crystal, space group, case, theory, remark, substitutional energy [eV]
orthorhombic KNaPtTe2, Cmc21, "Sb at the Te position (7-fold site), on 1 of 12 sublattice sites", DFT (PBEsol), -, 1.20
Bi2S2Se, -, "I substituting for Se in a sheet, 1 in 7", HSE06 hybrid DFT, doubtful: it includes the strain energy of another functional's geometry, 1.10